monoclinic NiS4Zr2 (#8) | r²SCAN+rVV10 | calculated min. direct gap: 0.154 eV